Computed values

compound  space group  system  method  remark  electron effective mass m* [mₑ]
ordered MoS1.5Se0.5  P3m1, no. 156  uniaxial ε_[0001] = -3%, ε⊥ = 0  GLLB-SC  -  0.55
SrAl2ZrO6  P4/mmm, no. 123  -  DFT (PBE)  -  0.61
ordered SrHf0.5Ti0.5O3  P4/mmm, no. 123  under uniaxial strain of +1.5% in the [100] direction  DFT (PBE)  -  0.62
cubic perovskite PbZrO3  -  -  RPBE  -  0.29
ScSi2NbO8  I-4m2, no. 119  -2.4% biaxial strain parallel to (110)  r2SCAN meta-GGA  -  1.79
ordered Ge2Sn0.5Si0.5N4  R3m, no. 160  +1% biaxial strain parallel to (0001)  DFT (PBEsol)  -  0.46
WMo2S6  P3m1, no. 156  under uniaxial strain of +1% in the [11-20] direction  DFT (PBEsol)  doubtful  0.62
Y2ScAlO6  P-6m2, no. 187  under an applied pressure of 3 GPa  WC  -  0.87
Si2N2O  Cmc21  +2% uniaxial strain along [100], other dimensions held  SCAN  -  0.45
LaYSc2O6  P4/mmm, no. 123  -  DFT (PBE)  -  0.64
In2ScGa2AlN6  Cm, no. 8  uniaxial ε_[001] = +1%, ε⊥ = 0  DFT (PBEsol)  -  0.19
ordered Ba0.5Sr0.5ZrO3  Pmm2, no. 25  -  LAK  -  0.61
ordered Hf0.5Ti0.5O2  Pmmm, no. 47  under uniaxial strain of -0.75% in the [010] direction  r2SCAN meta-GGA  doubtful  0.95
Mg3Cd2Zn3Te8  Cmm2  -  GLLB-SC  -  0.15
Li2CaZrO4  P-3m1, no. 164  -  PBE+D3(BJ)  doubtful  2.41
ZnSiO3  Ibam  +1.2% uniaxial strain along [001]  DFT (PBE)  -  0.45